First-principles data

CHOH on Ru(0001) with 1.3 dmpd nm⁻² preadsorbed, 1.59 nm² cell, dmpd: 2,4-dimethylpentadienyl by rev-vdW-DF2 (remark: this method missed its lab check on clean surfaces; an adsorbed state may be short-lived) => formation energy (against CH4(g), H2O(g) and H2(g)) 1.31 eV
interstitial hydrogen near the interface between SiO2 and Si(111), in a-SiO2, 3.4 Å from interface 1, bonded to 1 O when q = +1 and to 1 Si when q = -1, E_F − E_VBM(Si) = 0, H2 molecular reference by DFT (r2SCAN) (remark: one site in one model; its rebonding leaves an atom further out short of a bond; the H stays a proton, with its electrons on the stack's own atoms; not checked against measurements) => formation energy (charge 0) 2.11 eV
interstitial H near the interface of nitrided SiO2 on Si0.75Ge0.25(110) strained to Si, 0.5 Å into the amorphous SiO2 from interface 1, bonded to 1 N at charge +1, bonded to 1 Si at charge -1, Fermi level at the VBM of Si0.75Ge0.25, against H2 molecules by hybrid DFT (HSE06) (remark: one site in one model; not checked against measurements) => formation energy (charge +1) -0.14 eV, formation energy (charge -1) 1.92 eV
V_As near the HfO2/GaAs(001) interface (Ga-terminated GaAs), 1.8 Å into the GaAs from interface 1, the upper cation-terminated (001) face of GaAs against HfO2, at a site bonded to 4 Ga, Fermi level at the VBM of GaAs, against grey As by HISS (remark: one site in one model; the defect moves or rebonds away from this site; not checked against measurements) => formation energy (charge -4) 9.79 eV
amorphous indium gallium tin oxide (In:Ga:Sn = 1:1:1 in atomic ratio) with interstitial hydrogen, mean across sites, E_F at CBM, reservoir ½H2 by DFT (r2SCAN) (remark: a learned potential made the glass; not checked against measurements) => formation energy (charge +1) -1.19 eV, formation energy (charge -1, counting only the hydride at -1) 1.56 eV
Cl_O defect in a-In-Ga-O (In/Ga = 1/5), at an O site with original Ga–O bond lengths of 1.87, 1.91 and 1.92 Å, E_F at the CBM, referenced to ½Cl2 and ½O2 by HISS (remark: a learned potential made the glass; not checked against measurements; one site in one model; includes a lasting rearrangement of the glass) => formation energy (charge +1) 2.74 eV
Cl-precovered Mo(110) (8.9 Cl per nm²) with adsorbed C2H5, surface cell area 1.12 nm² by rev-vdW-DF2 (remark: this method missed its lab check on clean surfaces) => formation energy (against CH4(g) and H2(g)) 2.10 eV, change in adsorption energy from the clean surface (positive if weaker) 1.70 eV
gallium on the aluminum site near the Al2O3/Al0.25Ga0.75N(0001) interface, 3.1 Å into the amorphous Al2O3 from interface 2, the N face, (000-1), of Al0.25Ga0.75N against Al2O3, at a site bonded to 4 O, Fermi level at the VBM of Al0.25Ga0.75N, against α-Ga and fcc Al by hybrid DFT (HSE06) (remark: one site in one model; a hybrid's energy for a metal is a doubtful reference; not checked against measurements) => formation energy (charge 0) 3.15 eV
CC(O)O/Ir(100) adsorption system by rev-vdW-DF2 (remark: this method missed its lab check) => formation energy (against CH4(g), H2O(g) and H2(g)) 3.07 eV
Al(CH3)Cl adsorbed on Al-terminated D023-ZrAl3(110) by RPBE//rev-vdW-DF2 (remark: the same calculation in rev-vdW-DF2 missed its lab check) => formation energy (against Al(s), CH4(g), HCl(g) and H2(g)) -1.07 eV
Si on C's site near the interface of nitrided SiO2 on the polar faces of 4H-SiC, 3.1 Å into the 4H-SiC from interface 2, the C face, (000-1), of 4H-SiC against nitrided SiO2, at a site bonded to 4 Si, Fermi level at the VBM of 4H-SiC, against Si and graphite by HISS (remark: one site in one model; not checked against measurements) => formation energy (charge 0) 3.48 eV, formation energy (charge -1) 7.02 eV, formation energy (charge -2) 9.81 eV
oxygen vacancy in amorphous indium–hafnium oxide (In:Hf atomic ratio 5:1), mean over 5 O sites surrounded by 3 In, E_F at the conduction-band minimum, referenced to ½O2 by hybrid DFT (HSE06) (remark: a learned potential made the glass; not checked against measurements; some of its traps are shallow in r2SCAN, and may ionise in a larger cell) => formation energy (charge 0) 3.07 eV
SiHI2 on Ni/Si-terminated NiSi(111) in the presence of preadsorbed CH2CHCH2 (1.7 × 10¹⁴ cm⁻²), surface cell area 1.16 nm² by RPBE//rev-vdW-DF2 (remark: the same calculation in rev-vdW-DF2 missed its lab check on clean surfaces; an adsorbed state may be short-lived) => formation energy (against HI(g), SiH4(g) and H2(g)) -1.52 eV, change in adsorption energy from the clean surface (positive if weaker) 0.15 eV
interstitial O2 in an amorphous In–Ga–Zn oxide with atomic ratio In:Ga:Zn = 2:1:3, located by a void, where at net charge 0 it sits as triplet molecular O2, one O free of metal bonds and the other forming a 2.39 Å Zn–O bond, electron chemical potential at the CBM, gaseous O2 as reference state by hybrid DFT (HSE06) (remark: a learned potential made the glass; not checked against measurements, and a related check on crystals missed; without dispersion; one site in one model; includes a lasting rearrangement of the glass) => formation energy (charge 0) 1.62 eV, formation energy (charge -1) 0.83 eV
H on tetragonal MoSi2(112), Si-terminated and precovered with 7.3 H adatoms/nm², surface cell area 1.65 nm² by rev-vdW-DF2 (remark: this method missed its lab check on clean surfaces) => formation energy (against H2(g)) -0.29 eV
F_O defect in a-Ga-Zn-O (Ga/Zn = 1/1), O site originally coordinated by two Ga (1.86, 1.87 Å) and one Zn (1.93 Å), Fermi level at the CBM, referenced to ½F2 and ½O2 by HSE06 (relaxed in HSE06) (remark: a learned potential made the glass; not checked against measurements; one site in one model) => formation energy (charge +1) -0.53 eV
CHCCHCC* on Al/Co-terminated CoAl(110) precovered with 3.3 I*/nm², surface cell area 0.91 nm² by RPBE//rev-vdW-DF2 (remark: the same calculation in rev-vdW-DF2 missed its lab check on clean surfaces) => formation energy (against CH4(g) and H2(g)) 8.60 eV, change in adsorption energy from the clean surface (positive if weaker) 1.02 eV
O-precovered Rh(211) (16.9 O per nm²) with adsorbed CCHCHCC, surface cell area 1.07 nm² by optB88-vdW//rev-vdW-DF2 (remark: the same calculation in rev-vdW-DF2 missed its lab check on clean surfaces; the surface itself rearranges; the layer rearranges into a higher form than its reference, and a lower one may exist; the layer has a lower arrangement that the search missed; may include a further rebuilding of the surface; the layer is metastable) => formation energy (against CH4(g) and H2(g)) 7.40 eV, change in adsorption energy from the clean surface (positive if weaker) 2.25 eV
Ge vacancy near the HfO2/Ge(001) interface, depth 1.8 Å into Ge measured from interface 1, the upper Ge(001) face facing HfO2, site bonded to 4 Ge, Fermi energy at the Ge VBM, μ_Ge referenced to Ge by hybrid DFT (HSE06) (remark: one site in one model; the defect moves or rebonds away from this site; includes a wider rearrangement of the stack; not checked against measurements) => formation energy (charge +4) -2.31 eV, formation energy (charge +3) -2.35 eV, formation energy (charge +2) -2.31 eV
an O vacancy near the interface of amorphous HfO2 on monolayer WS2, 5.1 Å into the amorphous HfO2 from interface 2, at a site bonded to 3 Hf, Fermi level at the VBM of monolayer WS2, against O2 molecules by HISS (remark: one site in one model; not checked against measurements) => formation energy (charge +1) 4.50 eV, formation energy (charge 0) 7.02 eV
an Al vacancy near the interface of SiO2 on the polar faces of Al0.25Ga0.75N, 3.1 Å into the Al0.25Ga0.75N from interface 1, the metal face, (0001), of Al0.25Ga0.75N against SiO2, at a site bonded to 4 N, Fermi level at the VBM of Al0.25Ga0.75N, against fcc Al by HISS (remark: one site in one model; the defect moves or rebonds away from this site; not converged with the cell's size; a hybrid's energy for a metal is a doubtful reference; not checked against measurements) => formation energy (charge +3) 6.07 eV
oxygen interstitial defect in a-Ga-Zn-O, Ga/Zn = 2/1, at a site where it rests at charge 0 as a peroxide ion, with O bonded to Ga at 1.90 Å, and O bonded to Zn at 2.05 Å, Zn at 2.08 Å, Ga at 2.19 Å, Fermi level at the conduction band minimum, against ½O2 by HSE06 (relaxed in HSE06) (remark: a learned potential made the glass; not checked against measurements, and a related check on crystals missed; one site in one model; includes a lasting rearrangement of the glass) => formation energy (charge -1) -0.22 eV, formation energy (charge -2) -1.77 eV
SiH3/Pt(111) adsorption system by optB88-vdW//rev-vdW-DF2 (remark: the same calculation in rev-vdW-DF2 missed its lab check) => formation energy (against SiH4(g) and H2(g)) -1.26 eV
Cl_O defect in a-In-Zn-O (In/Zn = 1/1), at an O site with original In–O bond lengths of 2.08, 2.12 and 2.15 Å, E_F at the CBM, referenced to ½Cl2 and ½O2 by hybrid DFT (HSE06) (remark: a learned potential made the glass; not checked against measurements; one site in one model; may include the glass's own relaxation; includes a lasting rearrangement of the glass) => formation energy (charge +1) 1.01 eV
near-interfacial O_i defect in an a-Al2O3/a-In3GaZn2O8 stack, 6.2 Å into the amorphous In3GaZn2O8 from interface 2, bonded to 1 In + 2 O at charge +2, bonded to 2 In + 1 Zn at charge -2, Fermi level at the VBM of amorphous In3GaZn2O8, against O2 molecules by HISS (remark: one site in one model; the defect moves or rebonds away from this site; its depth differs with its charge; not checked against measurements) => formation energy (charge -1) 3.00 eV
Ni(cyclo[C(CHCH3)CHCHCHCH]) adsorbed on Ni-terminated δ-Ni2Si(100) (axes b < a < c) precovered with 15.3 Si per nm², surface cell area 1.05 nm² by rev-vdW-DF2 (remark: this method missed its lab check on clean surfaces) => formation energy (against Ni(s), CH4(g) and H2(g)) 5.80 eV
interstitial H near the interface of Si3N4 with Al0.25Ga0.75N of either polarity, 0.1 Å into the amorphous Si3N4 from interface 2, the N face, (000-1), of Al0.25Ga0.75N against Si3N4, bonded to 1 N at charge +1, bonded to 1 Si at charge -1, Fermi level at the VBM of Al0.25Ga0.75N, against H2 molecules by hybrid DFT (HSE06) (remark: one site in one model; the H stays a proton, with its electrons on the stack's own atoms; not checked against measurements) => formation energy (charge 0) 1.54 eV
SiH2Cl adsorbed on Si-terminated MnP-type RhSi(011) (axes b < a < c) precovered with 4.4 CH2CHCH2 per nm², surface cell area 1.58 nm² by RPBE//rev-vdW-DF2 (remark: the same calculation in rev-vdW-DF2 missed its lab check on clean surfaces; the layer rearranges into a higher form than its reference, and a lower one may exist) => formation energy (against SiH4(g), HCl(g) and H2(g)) -0.33 eV
an O vacancy near the interface of amorphous La2O3 on amorphous SiO2, 6.0 Å into the amorphous SiO2 from interface 1, at a site bonded to 2 Si, Fermi level at the VBM of amorphous La2O3, against O2 molecules by hybrid DFT (HSE06) (remark: one site in one model; not checked against measurements) => formation energy (charge +2) 5.00 eV, formation energy (charge +1) 5.66 eV, formation energy (charge 0) 5.60 eV, formation energy (charge -1) 11.88 eV, formation energy (charge -2) 16.20 eV
IrCl* on Al/Ir-terminated IrAl(110) precovered with 4.9 I*/nm², surface cell area 1.02 nm² by RPBE//rev-vdW-DF2 (remark: the same calculation in rev-vdW-DF2 missed its lab check on clean surfaces) => formation energy (against Ir(s), HCl(g) and H2(g)) 0.59 eV, change in adsorption energy from the clean surface (positive if weaker) 0.38 eV
Al(EtCp)(CH3) adsorbed on Al-terminated NiAl(100) by r2SCAN+rVV10//rev-vdW-DF2 (remark: the same calculation in rev-vdW-DF2 missed its lab check; an adsorbate's ring lies on the surface, and has nearly left its metal; some starts fell apart, so it may be short-lived) => formation energy (against Al(s), CH4(g) and H2(g)) 6.37 eV
interstitial hydrogen near the interface between HfSiO4 and Si(001), 0.2 Å into the amorphous HfSiO4 from interface 1, the upper (001) face of Si against HfSiO4, bonded to 1 Hf + 1 Si at charge +1, bonded to 1 Si at charge -1, Fermi level at the VBM of Si, against H2 molecules by DFT (r2SCAN) (remark: one site in one model; not checked against measurements) => formation energy (charge -1) 1.21 eV